Simulation summary

formula, space group, theory, result
NaNbO2, "P63/mmc, hexagonal", DD-r2SCANH with spin-orbit coupling, Eg^dir − Eg (DD-r2SCANH) 0.10 eV
Gd2Re2B2C, C2/m, r2SCAN meta-GGA, formation energy -0.45 eV atom⁻¹